free pair of neutral chromium and gallium atoms, lowest-lying state found, measured from the free-atom dissociation limit by scalar-relativistic Hartree-Fock (remark: not checked against measurements) -> interaction energy (2 Å apart) 2.012 eV, interaction energy (2.2 Å apart) 0.770 eV, interaction energy (2.4 Å apart) 0.192 eV
Si(100)-(2×1), with one F on each dimer atom, etch step (*Si)2SiF2 → the surface without it + SiF2(g) (SiF2 leaving; once the site has reacted with 1 F2), 1.18 nm² cell by r2SCAN+rVV10 (remark: this method missed its lab check on barriers; the saddle may be that of another motion) -> activation barrier 2.97 eV, reverse barrier (from the adsorbed products) 0.15 eV, overall barrier (largest rise from any state to a later one, desorption included) 3.32 eV
pristine (0001) facet of Co, ordered monolayer of the phosphonic acid C12H27O3P (R-PO(OH)2 → RPO3* + H2, R = dodecyl), packing density 4.76 molecules/nm², 1 per supercell by optB88-vdW on rev-vdW-DF2 geometries (remark: not checked against measurements; noisy by about 0.05 eV) -> work function of the uncoated surface 5.24 eV
amorphous InGaZnO4 with 6.9 OH per nm², surface Ga atom (bonded to 4 O, and to O of the adsorbate; 1.1 Å below the adsorbate-free surface's top heavy atom) beside the adsorbed product of the step O-WF5* + H2O → O-WF4(OH)* + HF (earlier: WF6 binds at O-H and loses F as HF), coverage 0.86 per nm² by r2SCAN+rVV10 (remark: one small patch, and a learned potential made the glass; the surface is metastable, as it has a lower form; the product may have lower forms) -> shortest bond length Ga-O 1.84 Å, longest bond length Ga-O 2.00 Å, bond length Ga-O (to the adsorbate) 1.93 Å
amorphous In-Zn-O with In:Zn = 2:1, H atom (neighbours In at 1.82 Å (which has 4 O), In at 2.10 Å (6 O); nearest O at 2.42 and 2.65 Å) at interstitial H (charge -1; as H on metal; nearest metals In at 1.8 Å, In at 2.1 Å, In at 2.7 Å, Zn at 3.1 Å and Zn at 3.4 Å) by r2SCAN meta-GGA (remark: such values missed their lab check, which had only other elements; a learned potential made the glass; usually not the lowest form at this charge) -> quadrupole coupling C_Q of ²H 0.041 MHz, field-gradient asymmetry η 0.64
Al9 Ni2 Sr1 [P6/mmm], structure optimized with r2SCAN by LAK -> ballistic conductance per area (across the (0001) plane) 0.425 ×10¹⁵ S/m², ballistic conductance per area (across the (10-10) plane) 0.353 ×10¹⁵ S/m², ballistic conductance per area (across the (11-20) plane) 0.354 ×10¹⁵ S/m², ballistic conductance per area (across the (10-11) plane) 0.416 ×10¹⁵ S/m²
gas-phase dissociative electron attachment e⁻ + C2F5COF → C2F5 + FCO⁻ (much stretched), parent molecule: pentafluoropropionyl fluoride by ωB97M-V//ωB97X-D3(BJ) (remark: not checked against measurements) -> thermochemical threshold energy at 0 K 1.35 eV
reaction Mo(acac)* → Mo* + acac* on Mo(321), acac: acetylacetonate by optB88-vdW//rev-vdW-DF2 (remark: this method puts whole depositions too far uphill) -> reaction energy (each species adsorbed separately) -0.02 eV
clean NiSi(010) (Pnma setting, b the shortest axis), surface Ni atom (bonded to H and 4 Si, and to Si of the adsorbate; 0.2 Å above the adsorbate-free surface's top heavy atom) beside intact adsorbed SiH4, at a coverage of 0.89/nm² by RPBE ΔSCF on r2SCAN+rVV10 geometries (remark: its lab check passed, but had no case like this; the thin slab distorts; the surface is metastable, as it has a lower form; its calibration, in a metal, may not carry over; at best metastable, as a reacted form is lower) -> core-level Ni 2p3/2 binding energy (from the Fermi level, calibrated to one measured line) 853.36 eV
Al substituting for Ru in an amorphous SiO2 capacitor with Ru(0001) electrodes and 1.1 additional O atoms per nm², site in the electrode's interface layer (interface 1), CN(O) = 1, CN(Ru) = 9, 10.5×10¹³ cm⁻² by DFT (PBEsol) (remark: one site in one model; only its sign was checked against measurements) -> shift of the electron barrier (positive if the effective work function rises) -0.06 eV
H-transfer step from adsorbed CHOH to the Ru(0001) surface, CHOH* → HCO* + H* by rev-vdW-DF2 (remark: this method missed its lab check) -> activation barrier from the adsorbed reactant 0.73 eV
solid Sn(C7H11N2)2 (C7H11N2 has SMILES CN(C)Cc1ccc[n-]1), molecular solid, space group: P21/c, formula units per primitive cell: 4 by PBE0-D4//rev-vdW-DF2 (remark: the same calculation in rev-vdW-DF2 missed its lab check on differences between like compounds) -> static sublimation energy (no vibrations) 121.3 kJ/mol, sublimation enthalpy at 298 K (estimated as the static energy minus 2RT) 116.4 kJ/mol, D4 dispersion part of the static sublimation energy 115.8 kJ/mol
zinc-blende SiGe [F-43m], Hg_{Si}, alloy with ordered site occupancy, spin-only moment 2 μ_B at charge state 0, 1 μ_B at charge state -1 by r2SCAN meta-GGA (remark: the spin is unsure; such values missed their lab check) -> emission width at 0 K (hole capture at charge -1) 0.06 eV
zinc-blende carborundum, Zr_{C}, charge state 0, off-center Zr resembling a vacancy-interstitial pair, defect density 1e20 cm⁻³ by PBEsol (partly with r2SCAN force constants) + T-matrix and Boltzmann transport (remark: the same calculation in r2SCAN missed its lab check; may not be converged in the phonon mesh; from a small supercell, whose images affect the defect strongly) -> lattice thermal conductivity at 300 K (with only the defect's mass change) 199 W/(m K), lattice thermal conductivity at 300 K (with only the defect's force-constant change) 168 W/(m K)
amorphous Ga-Zn-O with Ga:Zn = 1:1, Ga atom (neighbours O at 1.81, 1.81, 1.85 and 1.86 Å; nearest metal Zn at 2.86 Å; 4.75 Å from the defect) at an O vacancy (charge +1; the missing O was bonded to 1 Ga and 2 Zn; nearest metals Ga at 1.8 Å, Zn at 2.1 Å, Zn at 2.2 Å, Ga at 2.9 Å and Ga at 3.3 Å) by HSE06 on r2SCAN geometries (remark: a learned potential made the glass; this form is never the stable one in HSE06) -> net s spin on the atom (in its PAW sphere) 0.005 electrons, net p spin on the atom (in its PAW sphere) 0.008 electrons, net d spin on the atom (in its PAW sphere) 0.001 electrons
zinc-blende InAs [F-43m], Ga on In's site, neutral, 1e20 defects/cm³ by PBEsol (partly with r2SCAN force constants) + T-matrix and Boltzmann transport (remark: the same calculation in r2SCAN missed its lab check; the host's gap nearly or wholly closes in this functional) -> mean phonon-defect scattering rate (0.5 THz) 0.030 ns⁻¹, mean phonon-defect scattering rate (1 THz) 1.2 ns⁻¹, mean phonon-defect scattering rate (1.5 THz) 21 ns⁻¹, mean phonon-defect scattering rate (2 THz) 35 ns⁻¹